Computed values

r²SCAN+rVV10 run on CuBe₂GaTe₄ (I4̄2m), neutral vacancy on the Te sublattice (V_Te), Te-rich finished: formation enthalpy = 3.1 eV
DFT (r2SCAN) run on W₂FeB₂ (P4/mbm), neutral vacancy on the Fe sublattice (V_Fe), Fe-rich finished: formation enthalpy = 1.8 eV